1. Co4NiGe2 in R-3m, (0001)-plane biaxial strain: +1.5%: SevenNet-l3i5 (machine-learned potential) volume 12.6 Å³/atom
2. PbPdI6 in R-3m: LDA volume 37.6 Å³/atom